First-principles data

Formula & Symmetry & System & Method & ΔE vs. the undeformed cell [meV per atom] & Mean in-plane stress σ$_{∥}$ (positive = tensile) [GPa] \\
\hline
In$_{4}$P$_{2}$AsSb & No. 156 & under biaxial strain of -3% in the (0001) plane, other dimensions fixed & DFT-LDA & 23.84 & -4.889 \\